Simulation summary

Calculations on Be₄MoV [P6₃mc] with r2SCAN yield an E_form of -0.30 eV per atom.
Calculations on Ta₃Ac₂Rb₃O₁₂ [R3] with HSE06 yield an E_form of -2.83 eV per atom.
Calculations on InPdMg [I4mm] with r2SCAN+rVV10 yield an E_form of -0.53 eV per atom.
Calculations on Fe₄Li₃Se₄ [Cmm2] with r2SCAN yield an E_form of -0.53 eV per atom.